Simulation summary

PbSn3(210) surface in P-4m2 | DFT-r2SCAN | surface energy: 0.57 J/m²
Ir2Si(111) surface in Pnma | DFT-PBEsol | work function: 5.12 eV